First-principles data

## first transition state in the aqueous cleavage of the Si-Si bond of SiH(OH)-SiH2 in the ring SiH(OH)(SiH2)5 (a cluster model of amorphous silicon) by HF2⁻, 3 further explicit waters, etchant at 1 mol/L, associative path; at this point: Si-F forms and 2 H transfers
ωB97M-V/SMD//B3LYP-D4 results
Si-Si Wiberg bond order (bond to the leaving group): 0.96
IAO charge on the central Si atom: 0.71 e
q$_{IAO}$(leaving Si): 0.18 e
Wiberg index of the developing Si···F bond: 0.11

## first transition state in the aqueous cleavage of the Si-Si bond of SiH-Si at a corner of a ten-atom cage cut from silicon and capped with H, as on a (111) face (a cluster model of silicon) by water (helped by NH3), 3 further explicit waters, etchant at 1 mol/L, direct path with no adduct; at this point: Si-O forms, Si-Si breaks and H transfer
ωB97M-V/SMD//B3LYP-D4 results
Si-Si Wiberg bond order (bond to the leaving group): 0.73
IAO charge on the central Si atom: 0.35 e
q$_{IAO}$(leaving Si): 0.03 e
Wiberg index of the developing Si···O bond: 0.32